Relaxed structures from a DFT study of interstitial Zn at the Al core of the 30° Shockley partial in AlSb (F-43m)

They can include metastable forms and reference structures, such as a clean host or a free molecule. Learned potentials proposed many of the starting structures, and made any amorphous part.

The defect in the perfect supercell (Al288Sb288Zn), relaxed in r2SCAN:
577
Lattice="22.7057 -21.4071 0 22.7057 21.4071 0 0 0 17.4789" pbc="T T T"
Sb 22.704 -18.729 0
Al 25.227 -17.839 0
Sb 17.658 -15.161 0
Sb 25.225 -15.163 0
Al 20.181 -14.27 0
Al 27.747 -14.272 0
Sb 12.614 -11.594 -0.001
Sb 20.18 -11.594 0
Sb 27.741 -11.596 0.003
Al 15.136 -10.702 -0.001
Al 22.703 -10.703 0
Al 30.261 -10.706 0.003
Sb 15.136 -8.026 0
Sb 22.703 -8.028 0
Sb 30.262 -8.03 0.004
Al 10.091 -7.135 0
Al 17.659 -7.135 0
Al 25.226 -7.136 0
Al 32.775 -7.119 0.017
Sb 10.091 -4.459 0
Sb 17.66 -4.46 0
Sb 25.228 -4.46 0
Sb 32.795 -4.447 0.005
Sb 40.37 -4.447 -0.001
Al 5.046 -3.568 0
Al 12.614 -3.568 0
Al 20.183 -3.568 0
Al 27.751 -3.568 0
Al 35.318 -3.554 0.002
Sb 5.044 -0.893 0
Sb 12.614 -0.892 0
Sb 20.183 -0.893 0
Sb 27.751 -0.892 0
Sb 35.318 -0.881 0.002
Sb 42.89 -0.886 0
Al 0.001 0.003 0
Al 7.567 -0.002 0
Al 15.137 -0.002 -0.001
Al 22.706 0 0
Al 30.273 0.002 0
Al 37.843 0.005 0.001
Sb 7.564 2.672 0
Sb 15.138 2.674 0
Sb 22.707 2.675 0
Sb 30.274 2.678 0
Sb 37.842 2.68 0
Al 10.087 3.562 -0.001
Al 17.662 3.561 0.003
Al 25.229 3.568 0
Al 32.796 3.571 0
Al 40.365 3.571 0
Sb 10.082 6.236 -0.002
Sb 17.664 6.235 0.007
Sb 25.23 6.244 0
Sb 32.797 6.246 0
Al 12.608 7.109 0.009
Al 20.186 7.134 0.001
Al 27.752 7.137 0
Al 35.319 7.138 0
Sb 12.593 9.783 0.035
Sb 20.193 9.811 0.007
Sb 27.753 9.812 -0.001
Al 15.147 10.698 0.019
Al 22.714 10.704 0.003
Al 30.275 10.705 -0.001
Sb 15.159 13.41 0.036
Sb 22.709 13.38 0
Sb 30.275 13.38 -0.001
Al 17.685 14.287 0.01
Al 25.231 14.272 -0.001
Sb 25.229 16.948 0
Al 20.188 17.846 -0.001
Al 21.443 -17.838 2.185
Sb 21.442 -15.163 2.185
Sb 29.01 -15.164 2.185
Al 16.397 -14.269 2.185
Al 23.964 -14.271 2.185
Sb 16.397 -11.594 2.184
Sb 23.961 -11.596 2.186
Sb 31.523 -11.596 2.188
Al 11.353 -10.702 2.184
Al 18.919 -10.702 2.184
Al 26.482 -10.704 2.187
Al 34.042 -10.704 2.208
Sb 11.353 -8.027 2.184
Sb 18.92 -8.027 2.184
Sb 26.483 -8.028 2.187
Sb 34.057 -8.026 2.186
Al 13.875 -7.135 2.184
Al 21.443 -7.136 2.184
Al 29.005 -7.136 2.189
Al 36.577 -7.12 2.208
Sb 6.307 -4.459 2.185
Sb 13.875 -4.459 2.184
Sb 21.444 -4.461 2.184
Sb 29.011 -4.459 2.186
Sb 36.578 -4.447 2.188
Al 8.83 -3.568 2.185
Al 16.398 -3.568 2.184
Al 23.966 -3.568 2.185
Al 31.532 -3.561 2.189
Al 39.104 -3.564 2.185
Sb 1.261 -0.891 2.185
Sb 8.83 -0.892 2.185
Sb 16.399 -0.893 2.184
Sb 23.967 -0.892 2.184
Sb 31.534 -0.886 2.187
Sb 39.104 -0.889 2.185
Al 3.784 0 2.185
Al 11.352 0 2.185
Al 18.923 -0.004 2.185
Al 26.49 0 2.185
Al 34.056 0.007 2.187
Al 41.627 0.003 2.185
Sb 3.782 2.676 2.185
Sb 11.353 2.675 2.184
Sb 18.924 2.671 2.187
Sb 26.491 2.676 2.184
Sb 34.057 2.682 2.186
Sb 41.625 2.678 2.185
Al 6.305 3.567 2.185
Al 13.878 3.561 2.187
Al 21.446 3.566 2.185
Al 29.013 3.569 2.185
Al 36.58 3.571 2.185
Sb 13.882 6.235 2.191
Sb 21.447 6.242 2.185
Sb 29.013 6.244 2.184
Sb 36.58 6.247 2.185
Al 8.827 7.135 2.185
Al 16.405 7.127 2.193
Al 23.97 7.135 2.185
Al 31.535 7.138 2.184
Sb 16.416 9.8 2.207
Sb 23.973 9.811 2.187
Sb 31.536 9.813 2.184
Al 18.933 10.702 2.193
Al 26.494 10.704 2.185
Sb 18.932 13.377 2.191
Sb 26.492 13.38 2.184
Al 21.453 14.272 2.187
Al 29.014 14.272 2.184
Sb 21.445 16.948 2.184
Al 23.968 17.84 2.185
Sb 22.704 -18.731 4.37
Al 25.227 -17.839 4.37
Sb 17.658 -15.161 4.37
Sb 25.226 -15.164 4.37
Al 20.18 -14.27 4.37
Al 27.748 -14.272 4.37
Sb 12.614 -11.594 4.369
Sb 20.178 -11.595 4.37
Sb 27.744 -11.596 4.371
Al 15.136 -10.702 4.369
Al 22.7 -10.703 4.37
Al 30.265 -10.703 4.373
Sb 15.136 -8.026 4.369
Sb 22.702 -8.028 4.37
Sb 30.271 -8.027 4.371
Al 10.092 -7.135 4.369
Al 17.659 -7.135 4.369
Al 25.224 -7.135 4.371
Al 32.794 -7.134 4.371
Sb 10.091 -4.459 4.37
Sb 17.66 -4.46 4.369
Sb 25.227 -4.46 4.37
Sb 32.795 -4.458 4.371
Sb 40.365 -4.459 4.369
Al 5.046 -3.567 4.37
Al 12.614 -3.568 4.37
Al 20.183 -3.57 4.369
Al 27.749 -3.567 4.37
Al 35.316 -3.56 4.373
Sb 5.045 -0.891 4.37
Sb 12.614 -0.892 4.37
Sb 20.184 -0.895 4.369
Sb 27.75 -0.892 4.37
Sb 35.318 -0.886 4.371
Sb 42.888 -0.891 4.37
Al -0.001 0.001 4.37
Al 7.568 0 4.37
Al 15.138 -0.004 4.37
Al 22.706 -0.001 4.369
Al 30.272 0.003 4.371
Al 37.842 0.003 4.37
Sb 7.568 2.676 4.37
Sb 15.14 2.671 4.372
Sb 22.708 2.675 4.369
Sb 30.273 2.678 4.37
Sb 37.842 2.678 4.37
Al 10.091 3.568 4.369
Al 17.663 3.561 4.372
Al 25.23 3.567 4.37
Al 32.795 3.572 4.37
Al 40.364 3.57 4.37
Sb 10.091 6.244 4.369
Sb 17.666 6.236 4.374
Sb 25.231 6.243 4.369
Sb 32.796 6.247 4.37
Al 12.614 7.134 4.37
Al 20.187 7.133 4.371
Al 27.753 7.136 4.369
Al 35.319 7.138 4.369
Sb 12.618 9.811 4.377
Sb 20.193 9.809 4.374
Sb 27.756 9.812 4.369
Al 15.141 10.701 4.376
Al 22.713 10.703 4.372
Al 30.277 10.705 4.369
Sb 15.139 13.377 4.377
Sb 22.712 13.379 4.372
Sb 30.275 13.38 4.369
Al 17.662 14.272 4.37
Al 25.233 14.272 4.37
Sb 25.229 16.948 4.37
Al 20.183 17.84 4.369
Al 21.442 -17.838 6.554
Sb 21.442 -15.163 6.554
Sb 29.011 -15.163 6.554
Al 16.397 -14.269 6.554
Al 23.964 -14.271 6.554
Sb 16.396 -11.594 6.554
Sb 23.961 -11.596 6.554
Sb 31.534 -11.595 6.555
Al 11.353 -10.702 6.554
Al 18.918 -10.702 6.554
Al 26.483 -10.703 6.555
Sb 11.353 -8.027 6.554
Sb 18.919 -8.027 6.554
Sb 26.487 -8.027 6.554
Sb 34.056 -8.026 6.556
Al 13.875 -7.135 6.554
Al 21.441 -7.136 6.554
Al 29.01 -7.135 6.555
Al 36.58 -7.136 6.555
Sb 6.308 -4.459 6.554
Sb 13.875 -4.46 6.554
Sb 21.444 -4.461 6.554
Sb 29.011 -4.459 6.555
Sb 36.58 -4.459 6.555
Al 8.83 -3.567 6.554
Al 16.399 -3.57 6.554
Al 23.966 -3.568 6.555
Al 31.533 -3.567 6.555
Al 39.103 -3.567 6.554
Sb 1.261 -0.891 6.554
Sb 8.83 -0.892 6.554
Sb 16.4 -0.895 6.554
Sb 23.967 -0.892 6.554
Sb 31.534 -0.891 6.555
Sb 39.103 -0.891 6.554
Al 3.784 0.001 6.554
Al 11.353 0 6.554
Al 18.924 -0.005 6.554
Al 26.489 0 6.555
Al 34.055 0.006 6.555
Al 41.626 0.001 6.554
Sb 3.783 2.676 6.554
Sb 11.353 2.676 6.554
Sb 18.926 2.669 6.554
Sb 26.491 2.676 6.555
Sb 34.057 2.681 6.554
Sb 41.625 2.677 6.554
Al 6.306 3.568 6.554
Al 13.876 3.566 6.554
Al 21.447 3.565 6.555
Al 29.012 3.57 6.554
Al 36.58 3.57 6.554
Sb 13.877 6.242 6.554
Sb 21.449 6.241 6.555
Sb 29.013 6.245 6.554
Sb 36.58 6.246 6.554
Al 8.829 7.136 6.554
Al 16.401 7.132 6.555
Al 23.971 7.134 6.555
Al 31.535 7.138 6.554
Sb 16.404 9.808 6.555
Sb 23.976 9.81 6.554
Sb 31.537 9.813 6.554
Al 11.352 10.705 6.555
Al 18.926 10.703 6.555
Al 26.496 10.704 6.554
Sb 18.924 13.379 6.554
Sb 26.494 13.38 6.554
Al 21.447 14.272 6.554
Al 29.016 14.272 6.554
Sb 21.444 16.948 6.554
Al 23.967 17.84 6.554
Sb 22.704 -18.731 8.739
Al 25.227 -17.839 8.739
Sb 17.658 -15.162 8.739
Sb 25.226 -15.164 8.739
Al 20.181 -14.27 8.739
Al 27.748 -14.272 8.739
Sb 12.614 -11.594 8.739
Sb 20.179 -11.595 8.739
Sb 27.744 -11.596 8.738
Al 15.136 -10.702 8.739
Al 22.701 -10.703 8.739
Al 30.266 -10.703 8.736
Sb 15.136 -8.027 8.739
Sb 22.702 -8.028 8.739
Sb 30.271 -8.027 8.739
Al 10.092 -7.135 8.739
Al 17.659 -7.136 8.74
Al 25.224 -7.135 8.738
Al 32.794 -7.134 8.74
Sb 10.091 -4.46 8.739
Sb 17.66 -4.46 8.74
Sb 25.227 -4.459 8.739
Sb 32.795 -4.458 8.739
Sb 40.366 -4.459 8.739
Al 5.046 -3.567 8.739
Al 12.614 -3.568 8.739
Al 20.183 -3.57 8.74
Al 27.749 -3.567 8.74
Al 35.316 -3.561 8.737
Sb 5.045 -0.891 8.739
Sb 12.614 -0.892 8.739
Sb 20.184 -0.895 8.739
Sb 27.75 -0.892 8.739
Sb 35.318 -0.886 8.738
Sb 42.888 -0.891 8.739
Al -0.001 0.001 8.739
Al 7.568 0 8.739
Al 15.138 -0.004 8.738
Al 22.706 -0.001 8.74
Al 30.272 0.003 8.738
Al 37.842 0.003 8.739
Sb 7.568 2.676 8.739
Sb 15.14 2.671 8.737
Sb 22.708 2.675 8.74
Sb 30.273 2.678 8.739
Sb 37.842 2.678 8.739
Al 10.091 3.567 8.739
Al 17.663 3.561 8.737
Al 25.23 3.567 8.74
Al 32.795 3.572 8.739
Al 40.364 3.57 8.739
Sb 10.091 6.244 8.739
Sb 17.666 6.236 8.735
Sb 25.231 6.243 8.74
Sb 32.796 6.247 8.739
Al 12.614 7.133 8.739
Al 20.186 7.134 8.739
Al 27.753 7.136 8.74
Al 35.319 7.138 8.739
Sb 12.618 9.81 8.733
Sb 20.193 9.81 8.735
Sb 27.755 9.812 8.739
Al 15.141 10.701 8.733
Al 22.714 10.703 8.736
Al 30.277 10.705 8.739
Sb 15.14 13.377 8.733
Sb 22.712 13.379 8.736
Sb 30.275 13.38 8.739
Al 17.662 14.272 8.739
Al 25.233 14.272 8.738
Sb 25.229 16.948 8.739
Al 20.183 17.84 8.739
Al 21.443 -17.838 10.924
Sb 21.442 -15.162 10.924
Sb 29.01 -15.164 10.924
Al 16.397 -14.269 10.924
Al 23.964 -14.271 10.924
Sb 16.397 -11.594 10.924
Sb 23.961 -11.596 10.923
Sb 31.523 -11.596 10.922
Al 11.353 -10.702 10.924
Al 18.919 -10.702 10.924
Al 26.482 -10.704 10.922
Al 34.042 -10.704 10.901
Sb 11.353 -8.027 10.924
Sb 18.92 -8.027 10.924
Sb 26.483 -8.028 10.922
Sb 34.057 -8.026 10.925
Al 13.875 -7.135 10.924
Al 21.443 -7.136 10.924
Al 29.005 -7.136 10.921
Al 36.577 -7.12 10.902
Sb 6.307 -4.459 10.924
Sb 13.875 -4.459 10.924
Sb 21.444 -4.461 10.925
Sb 29.012 -4.459 10.924
Sb 36.578 -4.447 10.922
Al 8.83 -3.568 10.924
Al 16.398 -3.568 10.924
Al 23.966 -3.568 10.925
Al 31.533 -3.561 10.921
Al 39.105 -3.565 10.923
Sb 1.261 -0.891 10.924
Sb 8.829 -0.892 10.924
Sb 16.399 -0.893 10.924
Sb 23.967 -0.892 10.925
Sb 31.534 -0.886 10.922
Sb 39.104 -0.889 10.924
Al 3.784 0 10.924
Al 11.353 -0.001 10.924
Al 18.923 -0.004 10.923
Al 26.49 0 10.925
Al 34.056 0.007 10.922
Al 41.627 0.003 10.923
Sb 3.782 2.676 10.924
Sb 11.353 2.675 10.924
Sb 18.924 2.671 10.922
Sb 26.491 2.675 10.925
Sb 34.057 2.681 10.923
Sb 41.626 2.678 10.924
Al 6.305 3.567 10.924
Al 13.878 3.561 10.921
Al 21.446 3.566 10.924
Al 29.013 3.569 10.924
Al 36.58 3.571 10.923
Sb 13.882 6.235 10.918
Sb 21.447 6.242 10.924
Sb 29.013 6.244 10.924
Sb 36.581 6.246 10.924
Al 8.827 7.134 10.923
Al 16.405 7.126 10.917
Al 23.97 7.135 10.924
Al 31.535 7.137 10.924
Sb 16.416 9.8 10.902
Sb 23.973 9.811 10.922
Sb 31.536 9.813 10.924
Al 18.933 10.702 10.917
Al 26.494 10.704 10.923
Sb 18.932 13.377 10.918
Sb 26.492 13.38 10.924
Al 21.453 14.272 10.921
Al 29.014 14.272 10.924
Sb 21.446 16.948 10.924
Al 23.968 17.84 10.923
Sb 22.704 -18.729 13.108
Al 25.227 -17.839 13.109
Sb 17.659 -15.161 13.109
Sb 25.225 -15.163 13.108
Al 20.181 -14.27 13.109
Al 27.748 -14.272 13.108
Sb 12.614 -11.594 13.109
Sb 20.18 -11.594 13.109
Sb 27.741 -11.596 13.106
Al 15.136 -10.702 13.109
Al 22.703 -10.703 13.109
Al 30.261 -10.706 13.107
Sb 15.136 -8.026 13.109
Sb 22.704 -8.027 13.109
Sb 30.263 -8.03 13.105
Al 10.091 -7.135 13.109
Al 17.659 -7.135 13.109
Al 25.226 -7.135 13.109
Al 32.776 -7.12 13.094
Sb 10.091 -4.459 13.109
Sb 17.66 -4.46 13.109
Sb 25.228 -4.46 13.11
Sb 32.796 -4.448 13.105
Sb 40.371 -4.447 13.11
Al 5.046 -3.568 13.109
Al 12.614 -3.568 13.109
Al 20.183 -3.568 13.109
Al 27.751 -3.568 13.109
Al 35.318 -3.554 13.108
Sb 5.044 -0.893 13.109
Sb 12.614 -0.892 13.109
Sb 20.184 -0.893 13.109
Sb 27.751 -0.892 13.11
Sb 35.318 -0.882 13.106
Sb 42.89 -0.886 13.108
Al 0.001 0.003 13.108
Al 7.567 -0.002 13.109
Al 15.137 -0.002 13.109
Al 22.706 0 13.109
Al 30.273 0.002 13.109
Al 37.842 0.005 13.108
Sb 7.564 2.672 13.109
Sb 15.138 2.674 13.109
Sb 22.707 2.675 13.109
Sb 30.274 2.677 13.109
Sb 37.842 2.68 13.108
Al 10.087 3.561 13.109
Al 17.662 3.561 13.106
Al 25.229 3.568 13.109
Al 32.796 3.571 13.109
Al 40.365 3.571 13.108
Sb 10.081 6.236 13.11
Sb 17.665 6.235 13.102
Sb 25.23 6.243 13.109
Sb 32.797 6.246 13.109
Al 12.608 7.108 13.1
Al 20.186 7.134 13.108
Al 27.752 7.136 13.109
Al 35.319 7.138 13.109
Sb 12.595 9.783 13.075
Sb 20.193 9.811 13.102
Sb 27.753 9.812 13.109
Al 15.149 10.696 13.091
Al 22.714 10.704 13.106
Al 30.275 10.705 13.109
Sb 15.16 13.409 13.075
Sb 22.709 13.38 13.109
Sb 30.275 13.38 13.109
Al 17.686 14.288 13.1
Al 25.231 14.272 13.109
Sb 25.229 16.948 13.108
Al 20.188 17.846 13.109
Al 21.444 -17.836 15.294
Sb 21.443 -15.161 15.294
Sb 29.004 -15.169 15.294
Al 16.397 -14.269 15.294
Al 23.965 -14.27 15.294
Sb 16.397 -11.594 15.294
Sb 23.963 -11.595 15.294
Sb 31.507 -11.605 15.294
Al 11.353 -10.702 15.294
Al 18.92 -10.702 15.294
Al 26.485 -10.703 15.294
Al 34.04 -10.709 15.294
Sb 11.353 -8.026 15.294
Sb 18.92 -8.027 15.294
Sb 26.487 -8.027 15.294
Sb 34.016 -7.997 15.295
Al 13.875 -7.135 15.294
Al 21.443 -7.136 15.294
Al 29.01 -7.135 15.294
Al 36.581 -7.119 15.294
Sb 6.307 -4.459 15.294
Sb 13.875 -4.459 15.294
Sb 21.444 -4.46 15.294
Sb 29.013 -4.46 15.294
Sb 36.581 -4.431 15.294
Al 8.83 -3.568 15.294
Al 16.398 -3.568 15.294
Al 23.967 -3.568 15.294
Al 31.534 -3.565 15.294
Al 39.107 -3.554 15.294
Sb 1.26 -0.892 15.294
Sb 8.829 -0.892 15.294
Sb 16.399 -0.892 15.294
Sb 23.967 -0.892 15.294
Sb 31.535 -0.889 15.294
Sb 39.107 -0.881 15.294
Al 3.783 -0.002 15.294
Al 11.352 -0.001 15.294
Al 18.922 -0.001 15.294
Al 26.49 0 15.294
Al 34.057 0.005 15.294
Al 41.63 0.007 15.294
Sb 3.78 2.673 15.294
Sb 11.352 2.674 15.294
Sb 18.922 2.674 15.294
Sb 26.491 2.676 15.294
Sb 34.057 2.68 15.294
Sb 41.627 2.682 15.294
Al 6.302 3.563 15.294
Al 13.875 3.566 15.294
Al 21.445 3.567 15.294
Al 29.013 3.569 15.294
Al 36.581 3.571 15.294
Sb 13.875 6.242 15.294
Sb 21.446 6.243 15.294
Sb 29.013 6.245 15.294
Sb 36.581 6.246 15.294
Al 8.818 7.129 15.294
Al 16.409 7.108 15.294
Al 23.969 7.136 15.294
Al 31.535 7.138 15.294
Sb 16.439 9.783 15.295
Sb 23.97 9.812 15.294
Sb 31.536 9.813 15.294
Al 18.952 10.704 15.294
Al 26.492 10.704 15.293
Zn 13.879 11.593 15.295
Sb 18.924 13.381 15.294
Sb 26.492 13.38 15.293
Al 21.447 14.273 15.294
Al 29.014 14.272 15.293
Sb 21.446 16.949 15.293
Al 23.969 17.84 15.294
